{"formula": "Fe3Pt2Ni intermetallic", "sg": "C2/m, no. 12", "xc": "GGA-PBEsol", "volume [Å³/atom]": 12.7}
{"formula": "TiPtSi2 (titanium platinum silicide)", "sg": "Pmn21, no. 31", "case": "Ge_Si (next to 4 Pt, 3 Si and 3 Ti), 1 of 16 replaced", "xc": "HSE", "remark": "doubtful: it includes the strain energy of another functional's geometry", "substitution energy [eV]": 0.55}